First-principles data

crystal; symmetry; case; theory; remark; result; measured
PNi₂GaO₆; R3; -; vdW-DF-cx+U; -; largest spin moment on one atom 1.774 μB; -
TaWIrPt5; Amm2; -; r2SCAN; -; "density of states within about 0.2 eV of the Fermi level 0.578 states/eV per atom; shear modulus (Hill average) 110.2 GPa; Young's modulus (Hill average) 294.9 GPa; Poisson's ratio (Hill average) 0.338; longitudinal speed of sound in a polycrystal 4.650 km/s; transverse speed of sound in a polycrystal 2.303 km/s"; -
CoSb2-type IrN₂; -; uniaxially strained by -1% along [010]; PBEsol; -; volume 9 Å³/atom; -
Na2Ga2GeSn; P-6m2; -; PBEsol+SOC; -; lowest optical phonon at the zone centre (negative if imaginary) -68.33 cm⁻¹; -
yttrium indium nitride (Y₅InN₆); P2/m; -; PET-MAD-S 1.6 (machine-learned potential); -; bulk modulus 156 GPa; -
sodium scandium telluride (NaScTe₂); R-3m; -; PBEsol; -; lowest optical phonon at the zone centre (negative if imaginary) 92.66 cm⁻¹; -
bcc Ar; Im-3m; -; rVV10; -; mean electron effective mass 0.54 m_e; Ar (solid, Fm-3m): electron mass = 0.5 m_e (from Wannier series of Xe impurity, impurity exciton spectra)
lutetium cobalt nickel silicide (Lu₂Co₃NiSi₄); Ibam; ordered Ibam structure with 25% unlike-atom pairs; r2SCAN+rVV10; doubtful: it includes the strain energy of another functional's geometry; formation energy -0.8 eV/atom; -
intermetallic Ca₈Ir; Fm-3m; -; SG4; doubtful; density of states within about 0.2 eV of the Fermi level 0.714 states/eV per atom; -
Mg2NiCu3; R-3m; -; PET-OMat-S (machine-learned potential); -; "shear modulus (Hill average) 44.77 GPa; Young's modulus (Hill average) 116.9 GPa; elastic constant C11 165.7 GPa; elastic constant C12 71.01 GPa; elastic constant C13 63.79 GPa; elastic constant C33 172.5 GPa"; -
cadmium selenide (CdSe); P6₃/mmc; -; optB88-vdW; -; "density of states within about 0.2 eV of the Fermi level 0.069 states/eV per atom; shear modulus (Hill average) 13.44 GPa; Young's modulus (Hill average) 37.61 GPa; elastic constant C11 82.44 GPa; elastic constant C12 53.32 GPa; elastic constant C13 45.09 GPa"; CdSe (P63mc): shear modulus = 15.3 GPa, Young's modulus = 50 GPa
lanthanum yttrium oxide (LaYO₃); Imma; -; HSE06; doubtful: it includes the strain energy of another functional's geometry; formation energy -3.6 eV/atom; -